First-principles data

DFT-PBEsol run on Li₃YSc₂S₃Te₃ (P31m), +1.6% equibiaxial strain in (101̄0) finished: strain-induced change in total energy = 3.128 meV/atom, ⟨σ∥⟩ (tension positive) = 1.286 GPa
DFT (r2SCAN) run on manganese indium gallium carbide Mn₆InGaC₂ (Fm3̄m), under uniaxial strain of -1% in the [001] direction finished: lowest optical-branch frequency at the BZ center (negative for an imaginary mode) = 106.0 cm⁻¹
SCAN run on Sn₄ZrS₄Se₆ (P3m1) (remark: doubtful: it includes the strain energy of another functional's geometry) finished: formation energy from the elements = -0.64 eV atom⁻¹
PET-OMat-S (machine-learned potential) run on intermetallic Ti₄IrAg (P4/mmm) finished: Hill shear modulus = 63.68 GPa, Young's modulus (Voigt–Reuss–Hill average) = 164.8 GPa, C11 = 223.2 GPa, C12 = 73.51 GPa, C13 = 110.6 GPa, C33 = 165.8 GPa
DFT-PBEsol run on AlB2-type NbB₂, -1.6% equibiaxial strain in (101̄0) finished: lowest optical-branch frequency at the BZ center (negative for an imaginary mode) = 440.5 cm⁻¹
EAM (force field) run on intermetallic CoNiAl₄ (P4/mmm) finished: atomic volume = 14.9 A^3/atom
PET-OMat-S (machine-learned potential) run on LuSeH (P6̄m2) finished: formation energy from the elements = -1.38 eV atom⁻¹
DFT (r2SCAN) run on intermetallic Ta₆NiPt₃ (Amm2) finished: mass density = 17.39 g/cm^3, average distance from each atom to its closest neighbor = 2.717 Å, lattice parameter a = 4.666 Å, unit cell dimension b = 4.665 Å, unit-cell edge length c = 15.17 Å, mean bond length at the Ni site for 9-fold coordination = 2.761 Å
hybrid DFT (HSE06) run on intermetallic Au₃GaBi₂ (I4/mmm), using the Au₃SnBi₂ cell parameters finished: theoretical band gap Eg = 0.00 eV
r2SCAN+D3(BJ) run on PtO2 (P63mc), +2% biaxial strain in the (0001) plane finished: atomic volume = 11.9 A^3/atom
optB88-vdW run on intermetallic Co₂ZnSn (Fm3̄m), +2.4% equibiaxial strain in (110) finished: theoretical band gap Eg = 0.00 eV
DFT-PBEsol run on intermetallic V₂AuCu (P4mm) finished: mean ρ0 × λ over crystal directions = 8.042 10⁻¹⁶ Ω m², bulk resistivity × MFP, basal plane = 6.905 10⁻¹⁶ Ω m², out-of-plane (c-axis) ρλ product = 11.99 10⁻¹⁶ Ω m², Hill-averaged Poisson ratio = 0.381
PBEsol+D3 run on InGaPSb (P3m1), under +6.75% shear between [0001] and [11̄00] (remark: doubtful: the gap is so narrow that the bands may be crossed or inverted) finished: theoretical band gap Eg = 0.05 eV
BEEF-vdW run on intermetallic WIr₇ (Fm3̄m) finished: Hill-averaged Poisson ratio = 0.234, polycrystalline longitudinal elastic wave velocity vl = 5.352 km s⁻¹, aggregate shear-wave velocity VS = 3.154 km s⁻¹, Debye temperature (elastic) = 424.2 K
vdW-DF2 run on Be₂Cd₃SSe₄ (Imm2) finished: electron band mass = 0.13 m0
WC+SOC run on intermetallic HfAl₅ (Cmmm), +2% [001] uniaxial strain, lateral dimensions fixed finished: average DOS within approximately ±0.2 eV of the Fermi level = 0.541 states/eV per atom
DFT-PBEsol run on CdZn4O5 (R3m) finished: C44 = 23.76 GPa, Hill-averaged Poisson ratio = 0.388, polycrystalline longitudinal elastic wave velocity vl = 5.402 km s⁻¹, aggregate shear-wave velocity VS = 2.308 km s⁻¹, Debye temperature (elastic) = 334.4 K
DFT (r2SCAN) run on MgZr2Au (P4mm) finished: atomic volume = 21.1 A^3/atom
DFT-PBEsol run on strontium silver copper selenide Sr₂AgCuSe₄ (C2/m) finished: Hill shear modulus = 12.64 GPa, Young's modulus (Voigt–Reuss–Hill average) = 34.49 GPa, Hill-averaged Poisson ratio = 0.364, polycrystalline longitudinal elastic wave velocity vl = 3.357 km s⁻¹, aggregate shear-wave velocity VS = 1.550 km s⁻¹, Debye temperature (elastic) = 175.2 K
DFT (r2SCAN) run on magnesium platinum silver boride Mg₂Pt₄Ag₂B (I4/mmm) finished: formation energy from the elements = -0.52 eV atom⁻¹
PET-OMat-S (machine-learned potential) run on CaHfIr2Al (I-4m2) finished: C44 = 29.59 GPa, Hill-averaged Poisson ratio = 0.363, polycrystalline longitudinal elastic wave velocity vl = 4.027 km s⁻¹, aggregate shear-wave velocity VS = 1.866 km s⁻¹, Debye temperature (elastic) = 229.4 K
DFT (LDA) run on intermetallic RuAl₅ (P4/mmm) finished: atomic volume = 15.1 A^3/atom
hybrid DFT (HSE06) run on intermetallic Ti₅Cu₃ (P4/mmm) finished: formation energy from the elements = -0.06 eV atom⁻¹
r2SCAN+rVV10 run on indium chromium nickel oxide In₃CrNi₂O₆ (C2/m) finished: net magnetization = 0.42 Bohr magnetons per atom
DFT (LDA) run on B₄PAsSb₂ (Pmm2) (remark: without LO-TO splitting) finished: top zone-centre optical mode = 713 cm⁻¹
DFT (r2SCAN) run on intermetallic TiNbCo₆ (P4/mmm) (remark: doubtful) finished: atomic volume = 12.0 A^3/atom
rVV10 run on H₂SeCl (P1), at 4 gigapascals finished: lowest optical-branch frequency at the BZ center (negative for an imaginary mode) = 38.21 cm⁻¹
DFT (r2SCAN) run on Cd₆ZnS₂Se₅ (R3m) finished: lattice parameter a = 4.231 Å, unit-cell edge length c = 72.95 Å, mass density = 5.279 g/cm^3, average distance from each atom to its closest neighbor = 2.564 Å
DFT (LDA) run on AgRhSe2 (R-3m) (remark: without LO-TO splitting) finished: top zone-centre optical mode = 229 cm⁻¹
hybrid DFT (HSE06) run on intermetallic SrAg (R3̄m) finished: formation energy from the elements = -0.21 eV atom⁻¹
r2SCAN+D3(BJ) run on WMoS₃Te (P3m1) (remark: without LO-TO splitting) finished: top zone-centre optical mode = 458 cm⁻¹
DFT-PBEsol run on Ti2Pt (I4/mmm) finished: Debye temperature (elastic) = 370.1 K